formula; symmetry; case; theory; calculated band gap [eV]
Ga3BNAs3; Cm; -; hybrid DFT (HSE06); 0.00
MgAgCl3; R-3; (11-20)-oriented surface, 13.0 Å thick layer; HISS; 5.07